Simulation summary

Compound	Symmetry	Theory	Enthalpy of mixing ΔH_mix from the P63mc end members BP and BAs [meV atom⁻¹]
B2AsP	Cm, no. 8	MS-B86bl	16.12